## InAl$_5$P$_2$As$_4$ (No. 156), 1.5 GPa
r2SCAN results
cell volume per atom: 22.5 Å³ per atom

## Co$_2$PtMn (No. 47)
PBEsol+DMFT results
remark: not the ground state
largest paramagnetic-state d-shell local moment at long times: 2.145 μB
largest instantaneous d-electron local moment: 2.825 μB

## InPS$_2$ (No. 166)
r2SCAN results
theoretical density: 3.837 g cm⁻³
⟨d$_{NN}$⟩: 2.403 Å
unit-cell parameter a: 3.694 Å
unit-cell edge length c: 23.07 Å
mean P-site bond distance (CN = 2): 2.333 Å

## Fe$_2$Al$_3$Si (No. 227)
LDA results
mean density of states in a window of roughly ±0.4 eV centred on E$_F$: 0.590 states/eV per atom

## W2CrMn (Fm-3m)
rev-vdW-DF2 results
remark: without LO-TO splitting
highest optical phonon frequency at Γ: 290 cm⁻¹

## Ga$_2$IBr (No. 12)
GW (G0W0@PBEsol) results
calculated energy band gap: 1.17 eV

## CsHgN$_3$O$_6$ (No. 146), biaxial ε$_∥$ = -1.5%, (0001) plane
PBEsol results
remark: doubtful: two programs disagree under PBEsol
calculated energy band gap: 1.07 eV

## CaNi$_2$GeSi (No. 129)
MACE-MPA-0 (machine-learned potential) results
remark: without LO-TO splitting
highest optical phonon frequency at Γ: 305 cm⁻¹

## Ta$_2$CrRu (No. 123)
HSE06 results
mean density of states in a window of roughly ±0.2 eV centred on E$_F$: 0.198 states/eV per atom
average electron speed at the Fermi level: 5.598 10⁵ m/s
Voigt–Reuss–Hill shear modulus: 131.1 GPa
Hill Young's modulus E$_H$: 337.8 GPa
single-crystal elastic constant C11: 519.5 GPa
single-crystal elastic constant C12: 137.7 GPa

## PbCd4Se5 (I4/mmm)
HSE06 results
mean density of states in a window of roughly ±0.2 eV centred on E$_F$: 0.049 states/eV per atom

## LaZrNO$_2$ (No. 74)
r2SCAN results
E − E(Pmma): -85.34 meV/atom

## ZrNb2SiC4 (P3m1)
MS-PBEl results
mean density of states in a window of roughly ±0.2 eV centred on E$_F$: 0.190 states/eV per atom

## AgSb$_2$BiSe$_6$, sheet
PBEsol results
remark: doubtful
EA: 4.80 eV

## Hf4Ag3Au5 (I4mm)
MS0 results
calculated energy band gap: 0.00 eV

## Ti$_4$GeC$_2$P (No. 187), uniaxial strain ε = -1% along [11$\bar{2}$0]
MS-B86bl results
mean density of states in a window of roughly ±0.2 eV centred on E$_F$: 0.373 states/eV per atom

## SrZrF$_6$ (strontium hexafluorozirconate) (No. 225), with the lattice vectors of SrTiF$_6$
HSE06 results
calculated energy band gap: 9.61 eV

## CuAsSeTe (No. 166)
rev-vdW-DF2 results
cell volume per atom: 23.1 Å³ per atom

## PtAg3 (Pm-3m), at 12 GPa
TPSS results
cell volume per atom: 15.4 Å³ per atom

## Ga$_4$SbAs$_3$ (No. 8), uniaxial strain ε = +3% along [001]
HSE06 results
calculated energy band gap: 0.29 eV
experimental value: GaAs0.75Sb0.25 (alloy, F-43m): band gap 1.08 eV (film, 300 K, photoemission)

## Sb$_2$RuFeO$_6$ (No. 8)
CHGNet 0.3.0 (machine-learned potential) results
remark: doubtful: it relaxed to a cell whose proportions differ from the given one's by over 8%
cell volume per atom: 14.6 Å³ per atom

## C8H5ClN4 (P-1)
HSE06+D3(BJ) results
calculated smallest direct gap: 3.968 eV

## PbHg$_3$S$_4$ (No. 215)
PBEsol results
lowest Γ-point phonon frequency excluding acoustic modes (imaginary reported as negative): 15.57 cm⁻¹
mean clamped-ion dielectric constant: 8.838
zero-frequency electronic refractive index (directional average): 2.973
birefringence Δn (n$_e$ − n$_o$): 0.000

## ScZrP$_2$ (No. 123)
PET-OMAD-S (machine-learned potential) results
Voigt–Reuss–Hill shear modulus: 67.45 GPa
Hill Young's modulus E$_H$: 170.7 GPa
single-crystal elastic constant C11: 203.2 GPa
single-crystal elastic constant C12: 127.1 GPa
single-crystal elastic constant C13: 31.39 GPa
single-crystal elastic constant C33: 307.2 GPa

## ScHf$_2$Fe$_9$ (No. 166), uniaxial ε_[0001] = -4.5%, ε$_⊥$ = 0
PBEsol results
⟨d$_{NN}$⟩: 2.421 Å
minimum first-shell distance around Hf: 2.719 Å
d$_{max}$ from Hf to its first coordination shell: 3.146 Å